r2SCAN-D4/SMD//B3LYP-D4 gives the aqueous cleavage of the Sc-O bond of Sc(OH)F(H2O)-OSc(OH)2(H2O) (a cluster model of Sc2O3) by HCl (3 further explicit waters, etchant at 1 mol/L, its parts already together, a path on which the metal first binds the new group) (remark: this method missed its lab check; the vibrations don't confirm a saddle; includes the metal's uptake of water; the metal may hold too few waters; forms with a further bridge, which can be much lower, were left out) a Gibbs energy of the first transition state relative to the separated reactants (Sc-Cl forms, 25 °C) of -76.2 kJ/mol.
RPBE//rev-vdW-DF2 predicts that the reaction CH3OH* → CH3* + OH* on Si-terminated IrSi(011) (axes b < a < c) has an activation barrier from the adsorbed reactant of 1.16 eV and an energy of the transition state relative to the gas-phase reactant of 0.77 eV.
r2SCAN meta-GGA predicts that Al replacing W at the (112)[1-10] STGB in C11b WSi2 (1 solute atom per 0.82 nm²) (remark: not checked against measurements) has a segregation energy from a substitutional site in bulk WSi2 (negative if bound) (most stable site) of -1.60 eV.
r2SCAN meta-GGA gives the fluorine interstitial in InGaZnO4 (P2/m) (Ga and Zn ordered in rows, charge -1, atom: F with 1 Ga at 1.96 Å, 2 Zn at 2.02 Å and 6 O at 2.35 to 2.43 Å, part of the defect) a Bader charge of F (ground state) of -0.80 e.
HSE06 on r2SCAN geometries predicts that a Zn atom (bonded to 4 O; 2.60 Å from the defect) at an O vacancy holding two H (charge +2; as one H on metal and a hydroxyl; the missing O was bonded to 3 Ga; nearest metals Ga at 1.8 Å, Ga at 1.9 Å, Ga at 2.2 Å, Ga at 3.4 Å and Ga at 3.7 Å) in amorphous GaZnO_x (Ga/Zn = 5/1) (remark: such values missed their lab check; a learned potential made the glass) has a quadrupole coupling C_Q of ⁶⁷Zn of -26.2 MHz.
r2SCAN ΔSCF on r2SCAN+rVV10 geometries predicts that a Si atom (in C4H11O3Si; bonded to 3 O, and to O of the surface) of the adsorbed product of the step O-Si(OEt)3* + H2O → O-Si(OH)(OEt)2* + EtOH (earlier: Si(OEt)4 binds at O-H and loses OEt as EtOH) on amorphous SiO2 with 4.1 OH groups/nm² (θ = 0.69 nm⁻²) (remark: its lab check passed, but had no case like this; one small patch, and a learned potential made the glass; the surface is metastable, as it has a lower form; the product may have lower forms) has a core-level Si 2p3/2 binding energy (from the vacuum level of the adsorbate-free surface, calibrated to one measured line) of 108.16 eV, a core-level Si 2p3/2 binding-energy shift (relative to the substrate's own line) of -0.70 eV, an initial-state part of the Si 2p3/2 shift (relative to the substrate's own line) of -0.93 eV and a final-state (screening) part of the Si 2p3/2 shift (relative to the substrate's own line) of 0.23 eV.
r2SCAN with semicore states predicts that an O atom (bonded to 1 In and 2 Ga at 1.84 to 2.22 Å) in In-Ga-Zn oxide (amorphous, 2:3:1 metal atomic ratio) (defect-free, melt-quenched sample 2) (remark: such values missed their lab check; a learned potential made the glass) has a quadrupole coupling C_Q of ¹⁷O of 5.58 MHz.
GGA-PBEsol predicts that HfO2 (P21/c) (baddeleyite structure, axes a < b < c, β = 100°, in tension along [101], other stresses relaxed) has a true tensile stress (at 10% tensile strain) of 1.58 GPa.